Computed values

NaMo2O4 in Pm / GGA-PBEsol / E_form -1.96 eV/atom
BiCl2F6K in C2/m, monoclinic, no spin / r²SCAN / volume 19.5 Å^3/atom